a-InGaZnO₄ at a low density of 5.53 g/cm³, O atom (bonded to 1 In, 1 Ga and 1 Zn at 1.85 to 2.09 Å), defect-free, quenched sample 2
functional: LAK on r²SCAN geometries
remark: such values missed their lab check; a learned potential made the glass
quadrupole coupling C_Q of ¹⁷O: 4.08 MHz